Within a dielectric-dependent hybrid + SOC, a LaLu0.75Al0.25O3/PbSnO3 heterostructure, coherently strained to (001)-oriented PbSnO3 (remark: the hole barrier from the first layer into the second missed its lab check) is found to have a hole barrier from the first layer into the second of -0.234 eV.